DFT results

Q: What does r²SCAN molecular dynamics give for the recoil ejection of Cl from the surface of surface obtained by adding 7.9 Cl atoms per nm² to bare Cu(100) (outermost surface Cl, 4-fold coordinated to Cu, one run after a 3.582 eV kick straight out along the normal, lateral cell area 1.01 nm², 0 K)?
A: The attractive force drawing Cl back to the surface after 13.54 fs is 1.64 eV/Å, the attractive force drawing Cl back to the surface after 25.32 fs is 1.55 eV/Å, the attractive force drawing Cl back to the surface after 42.02 fs is 1.17 eV/Å, the attractive force drawing Cl back to the surface after 62.39 fs is 0.75 eV/Å, the attractive force drawing Cl back to the surface after 82.54 fs is 0.40 eV/Å and the attractive force drawing Cl back to the surface after 109.22 fs is 0.28 eV/Å.

Q: What does r²SCAN+rVV10 give for the reaction In-O + H2 → In-H + H-O of one molecule with one In-O bond in In2O3 (amorphous) (site: 2.23 Å In–O bond (typical), attacked In CN 6 (O), leaving O with 4 In neighbours at 101°, 103° and 114° to the bond, end point of the reaction) (remark: a learned potential made the glass; other bonds change too; reducing the cations instead may be far more favourable)?
A: The In–O distance for the scissile bond (attacked to departing atom) is 3.50 Å, the In–H distance (attacked atom to the molecule's attacking atom) is 1.80 Å, the internuclear distance r between the attacking and transferred H atoms of the molecule is 1.21 Å and the leaving O–transferred H separation is 1.01 Å.

Task: estimate the DFT-PBEsol result for the band of the Al-O stretch of OH bonded to two Al (5 modes per cell) at the reacting site before the step O-H* + O-HfCl3* → (O)2HfCl2* + HCl (earlier: HfCl4 binds at O-H and loses Cl as HCl) on hydroxylated α-Al2O3(0001), with 15.3 bridging OH per nm² (1.4 nm² cell) (remark: such values missed their lab check in r2SCAN+rVV10; less sure, as it couples to atoms that were held).
Answer: harmonic band position averaged over modes with intensities as weights 679 cm-1

Q: What does TASK give for an interstitial O atom close to the interface between SiO2 and 4H-SiC(11-20) (0.8 Å deep in the amorphous SiO2 measured from interface #1, number of Si bonds 2 for charge 0 e and 2 for charge -2 e) (remark: one site in one model; includes a wider rearrangement of the stack; the defect moves or rebonds away from this site; not converged with the cell's size; its depth differs with its charge; the same calculation in HSE06 missed its lab check)?
A: The (0/-2) charge transition level above the VBM of 4H-SiC is 1.54 eV.